DFT results

* wurtzite AlN (P63mc), Ca on Al's site next to Mg on Al's site, charge -1, spin 1/2, about Cs symmetry, nucleus: Mg with 4 N at 2.00 to 2.08 Å, part of the defect, 2.08 Å from the atom with the most spin: DD-PBE0 on HSE06 geometries CQ(²⁵Mg) 11.4 MHz, Voronoi spin population of the atom 0.000 electrons
* magnesium oxide (MgO), H–Ti defect pair (H_{i}–Ti_{Mg}), charge 0, spin 1/2, about Cs symmetry, nucleus: Mg with 1 H at 1.84 Å and 6 O at 2.09 to 2.26 Å, 2.87 Å from the atom with the most spin, mean of 2 alike: PBEsol on HSE06 geometries CQ(²⁵Mg) -2.72 MHz, Voronoi spin population of the atom 0.006 electrons
* alpha-alumina (R-3c, No. 167), N–Mg defect pair (N_{O}–Mg_{Al}), charge -1, spin 1/2, about C1 symmetry, nucleus: Mg with 5 O at 1.93 to 2.12 Å and 1 N at 2.18 Å, part of the defect, 2.18 Å from the atom with the most spin: PBEsol on HSE06 geometries CQ(²⁵Mg) 4.08 MHz, Voronoi spin population of the atom 0.023 electrons